With DFT-PBEsol, we obtain for ScAg₂Mg (Fm3̄m, no. 225) a volume of 18.4 Å³/atom.

With DFT-PBE, we obtain for Ga₃P₂As (Imm2, no. 44) a volume of 21.7 Å³/atom.

With PET-OMat-S (machine-learned potential), we obtain for Nd₂SbO₂ (I4/mmm, no. 139) ((110) plane strained biaxially by -2%) a volume of 21.5 Å³/atom.

With DFT-PBEsol, we obtain for MgZnTe₂ (P4̄m2, no. 115) a volume of 30.5 Å³/atom.